Task: estimate the ωB97M-V//ωB97X-D3(BJ) result for gaseous SiCl(OH)3 (name: chlorotrihydroxysilane).
Answer: Cl 3p share of the orbital emptied by vertical ionization 67 %, O 2p share of the orbital emptied by vertical ionization 32 % and root-mean-square radius of the orbital emptied by vertical ionization 1.8 Å

Task: estimate the ωB97M-V//ωB97X-D3(BJ) result for gaseous PCl3 (name: phosphorus trichloride).
Answer: Cl 3p share of the orbital emptied by vertical ionization 54 %, P 3p share of the orbital emptied by vertical ionization 27 %, P 3s share of the orbital emptied by vertical ionization 18 % and root-mean-square radius of the orbital emptied by vertical ionization 1.9 Å

Task: estimate the ωB97M-V//ωB97X-D3(BJ) result for gaseous ScCl3(C2H4) (name: trichloro(ethylene)scandium).
Answer: Cl 3p share of the orbital emptied by vertical ionization 100 % and root-mean-square radius of the orbital emptied by vertical ionization 2.5 Å

Task: estimate the ωB97M-V//ωB97X-D3(BJ) result for gaseous InFCl2 (name: dichlorofluoroindium).
Answer: Cl 3p share of the orbital emptied by vertical ionization 99 % and root-mean-square radius of the orbital emptied by vertical ionization 2.3 Å